[rev-vdW-DF2] C₂Ge₂PbSi₃ (space group R3m): volume = 16.6 Å³ per atom
[PBE] zircon-type lutetium orthovanadate (space group I4₁/amd), +3% uniaxial strain parallel to [001]: mean transverse strain = -0.880 %
[HSE06@PBE] AlGaIn₂O₆ (space group R3): calculated smallest direct gap = 3.922 eV
[PBEsol] Ag₂Al₃Co₂In₃ (space group Pm): formation energy = -0.15 eV per atom
[PBE+D3(BJ)] O₄SZn₂ (space group P2/c), (001) in-plane biaxial strain of -0.75%: lattice constant a = 5.477 Å, lattice constant b = 4.370 Å, lattice constant c = 8.234 Å, density = 3.830 g/cm³, mean distance to the nearest neighbour = 1.666 Å, shortest distance from O to its first shell of neighbours = 1.476 Å
[HSE06@PBE] AgCl₂Li (space group R-3m), +1.6% [1-100] uniaxial strain, lateral dimensions fixed: calculated band gap = 4.12 eV
[LDA] Co₄GeSi₃ (space group R3): volume = 10.7 Å³ per atom
[PBEsol] Ga2Al3As3Sb2 (space group R3m), +3% biaxial strain in the (11-20) plane, other dimensions held: calculated band gap = 0.00 eV